GGA-PBE run on Ru, (0001)-oriented film, ~11 Å thick, outermost Ru replaced by Mo finished: work function φ = 4.9 eV
GGA-PBEsol run on TaN, (11-20) film, about 7 Å thick, with V for the outermost Ta finished: mean distance to the closest neighbouring atom = 2.085 Å, thickness t measured between outermost atomic centres = 5.428 Å, separation between a replacement atom and the closest atom in the rest of the thin film = 1.959 Å
PET-OMAD-S (machine-learned potential) run on TiNbC2 in P2/m finished: E_f = -0.8 eV atom⁻¹
DFT-LDA run on AlFe in Pm-3m, no. 221, (1 1 0) surface plane, film thickness 8.0 Å finished: net spin moment = 0.6 μB/atom